Computed values

According to r²SCAN, cubic NbNi₄Zn (space group F-43m, #216) has an enthalpy of formation of -0.2 eV atom⁻¹.
According to r²SCAN, monoclinic IrAuSb₄ (space group P2₁/c, #14) has an enthalpy of formation of -0.3 eV atom⁻¹.
According to r2SCAN+rVV10, monoclinic TlAgI₃ (space group P2₁/m, #11) has an enthalpy of formation of -0.3 eV atom⁻¹.
At the r²SCAN level, monoclinic Hf₃CSe₃ (space group P2₁/m, #11) shows an enthalpy of formation of -1.4 eV atom⁻¹.